- BaBiO<sub>2</sub>I [Cmcm]: optB88-vdW calculated direct gap E<sub>g</sub>,dir 3.296 eV